Calculated properties

PET-OMat-S (machine-learned potential) predicts that MnAg8 in I4/mmm has a bulk modulus of 84 GPa.

HSEsol gives the (010) surface of Y2ScAlN4 in C2/m (6.5 Å film) (remark: doubtful: the cells may differ in a second way, such as a distortion that only some of them made, so their differences needn't come from the stated change) an ionization energy of 3.55 eV.

HSE06 predicts that the (10-10) surface of Nb2GaN in P63/mmc (10.8 Å film) has a calculated band-gap energy of 0.00 eV.

r²SCAN gives Nb2Co5Ir in I4/mmm an electronic DOS in a window of about ±0.4 eV centered on the Fermi energy of 0.790 states/eV per atom and a formation energy referenced to the Pm-3m phases of NbIr3 and NbCo3 of 12.95 meV per atom.